Computed values

According to rev-vdW-DF2, solid Zr(C14H14)Cl2 (C14H14 has SMILES c1c[cH-]c(C2CCC2c2ccc[cH-]2)c1) (crystalline molecular solid, P21/c symmetry, primitive-cell Z = 4) has a mean Zr-Cl bond length of 2.450 Å, a mean Zr-C bond length of 2.521 Å, a shortest intermolecular Cl-H contact of 2.64 Å, a shortest intermolecular C-H contact of 2.63 Å and a shortest intermolecular H-H contact of 2.17 Å.